silicon nitride, primary N recoil, β-Si3N4 structure, off the threefold axes, bonded to 3 Si, 182-atom cell at 0 K, kicked along [-0.03 -0.1 0.13 1], 60° from pointing at a bonded neighbour, on a line that passes 0.3 Å from the Si atom 3.4 Å ahead, one trajectory after a recoil of 56.3 eV by PBEsol on r2SCAN geometries (remark: not checked against measurements) -> total formation energy of the relaxed residual defects 9.85 eV
hexagonal silicon carbide (P63mc), primary Si recoil, 4H polytype, on one of the polytype's inequivalent sites, bonded to 4 C, 192-atom cell at 0 K, kicked about 3° off the line of one of its bonds, away from that neighbour, 69° from pointing at a bonded neighbour, 69° from the c axis, on a line that passes 1.6 Å from the C atom 3.2 Å ahead, one trajectory after a recoil of 24.8 eV by PBEsol on r2SCAN geometries (remark: not checked against measurements) -> total formation energy of the relaxed residual defects 13.67 eV
GaAs (F-43m), recoiling As atom, bonded to 4 Ga, 144-atom cell at 0 K, kicked about 3° off [-1-1-1], 3° from pointing at a bonded neighbour, on a line that passes 0.1 Å from the Ga atom 2.5 Å ahead, one trajectory after a recoil of 10.9 eV by RPBE on r2SCAN geometries (remark: not checked against measurements) -> total formation energy of the relaxed residual defects 4.44 eV
cubic SiGe (F-43m), primary Si recoil, bonded to 4 Ge, 144-atom cell at 0 K, kicked along [-1 -0.72 0.65], 11° from pointing at a bonded neighbour, on a line that passes 0.5 Å from the Ge atom 2.4 Å ahead, one trajectory after a recoil of 20.6 eV by HSE06 on r2SCAN geometries (remark: not checked against measurements) -> total formation energy of the relaxed residual defects 7.18 eV